Computed values

silicon vacancy close to the interface between a SiO₂ overlayer and 4H-SiC(11̄00), 3.8 Å into the 4H-SiC from interface 2, at a site bonded to 4 C by HISS (remark: one site in one model; a metastable level in HSE06; the same calculation in HSE06 missed its lab check) -> (-1/-2) charge transition level above the VBM of 4H-SiC 2.87 eV